First-principles data

| Formula | Symmetry | Theory | Remark | Formation energy [eV/atom] |
|---|---|---|---|---|
| calcite-type InBO3 | R-3c | DFT-LDA | doubtful: it includes the strain energy of another functional's geometry | -2.38 |